Calculated properties

| crystal | symmetry | case | functional | remark | result |
|---|---|---|---|---|---|
| pair of neutral He and Hg atoms in vacuum | - | lowest electronic state found, interaction energy divided by the bare nuclear Coulomb repulsion | scalar-relativistic r2SCAN | not checked against measurements | interatomic screening function at 0.35 Å separation 0.112; interatomic screening function at 0.4 Å separation 0.0905; interatomic screening function at 0.45 Å separation 0.0735; interatomic screening function at 0.5 Å separation 0.0600; interatomic screening function at 0.6 Å separation 0.0411; interatomic screening function at 0.7 Å separation 0.0289 |
| wurtzite gallium(III) nitride | - | Ga-on-N antisite defect, net magnetization 0 μB (q = +4), 1 μB (q = +3) | hybrid DFT (HSE06) | one charge is never the lowest (negative U) | mass-weighted displacement ΔQ between charge states +4 and +3 2.97 amu^½ Å; ΔR_max between charge states +4 and +3 0.23 Å |
| clean Si(001)-(2×1) | - | reaction Si2H6(g) → Si2H5* + H* (dissociative adsorption) at the two atoms of one dimer (bare Si and bare Si), A = 2.36 nm² per surface cell | r2SCAN+rVV10 | - | ΔZPE‡ (transition state minus adsorbed state) -0.02 eV; zero-point energy correction to the transition-state energy relative to the separated reactants 0.00 eV; zero-point energy correction to the adsorption energy before reaction 0.02 eV; zero-point energy correction to the reaction energy from the separated reactants to the product 0.04 eV |
| monoclinic zirconium dioxide | #14 | Ti interstitial | r2SCAN with HSE06 band edges | a lower state may be missing; an unsure finite-size correction | zero-phonon line for electron capture in charge state +4 2.71 eV; reorganization energy for electron capture by the q = +4 defect 1.01 eV; avg. phonon energy (e⁻ capture at q = +4) 65 meV; lower-bound Huang-Rhys factor for capture of an electron by the defect with charge +4 15.4; configuration-coordinate crossing-point barrier for electron capture by the +4 charge state 0.72 eV; 300 K emission peak width (FWHM) for capture of a CBM electron by the +4 charge state 0.65 eV |
| clean Ge(001)-2×1 | - | reaction AsH3(g) → AsH2* + H* (dissociative adsorption; AsH2 goes to the Ga atom and H to the Ge atom) at the two atoms of one dimer (bare Ge and bare Ga), 2.56 nm² cell | RPBE//r2SCAN+rVV10 | not checked against measurements | reaction energy from separated reactants to product -0.70 eV |
| gas-phase reaction GaH2Me → GaHMe + H | - | - | ωB97M(2)//PBE0-D3(BJ) | not checked against measurements | ΔH_diss(298 K) of the bond 339.0 kJ mol⁻¹ |
| cobalt disilicide | #225 | Mn interstitial | DFT (r2SCAN) | - | relaxation volume V_rel calculated with a supercell of 192 lattice sites 6.2 Å^3; minimum interatomic distance between the defect atom and Si 2.45 Å; QTAIM charge of the Mn defect atom 0.47 e; m_loc(Mn defect), sign relative to the total moment of the cell 2.29 μ_B |
| gaseous ReF4⁻ | - | triplet, anion of: rhenium tetrafluoride | B2GP-PLYP-D3(BJ)//ωB97X-D3(BJ) | a ground state's spin is unsure | relative electronic energy of the quintet state (triplet = 0) -0.02 eV |
| gas-phase reaction Ge(OMe)4 + H2S → Ge(OMe)3(SH) + MeOH | - | - | transition-state theory on PBE0-D3(BJ) | not checked against measurements; the barrier from the reactants' complex may be much higher | log10 of the pseudo-first-order rate coefficient (s⁻¹) at 200 °C under 100 Pa of the co-reactant -4.6; log10 of the pseudo-first-order rate coefficient (s⁻¹) at 300 °C under 100 Pa of the co-reactant -3.3; log10 of the pseudo-first-order rate coefficient (s⁻¹) at 400 °C under 100 Pa of the co-reactant -2.4 |
| gaseous Al(SiH3)Cl | - | name: chloro(silyl)aluminium | ωB97M-V//ωB97X-D3(BJ) | not checked against measurements | vertical IE 7.51 eV; adiabatic ionization energy 6.68 eV; VEA 1.44 eV; AEA 1.96 eV; anion VDE 2.27 eV |
| 3C-SiC (F-43m) with P on 1.56% of the Si sites (7.6×10²⁰ cm⁻³) | - | periodic array of neutral dopants, at the undoped r2SCAN lattice, no spin-orbit coupling | HSE06 on r2SCAN geometries | this method missed its lab check | calculated ΔEg (undoped host, same electron density, jellium background) -0.034 eV; electron optical effective mass (undoped host, same electron concentration, jellium background) 0.332 m_e; unscreened plasma energy ħω_p of the undoped host at the same electron density in jellium 1.77 eV |
| SiH3SiH2* → SiH3* + SiH2* on Si-terminated Mo3Si(110) | - | - | optB88-vdW//rev-vdW-DF2 | the same calculation in rev-vdW-DF2 missed its lab check; an adsorbate has partly split | activation barrier relative to the adsorbed reactant 0.39 eV |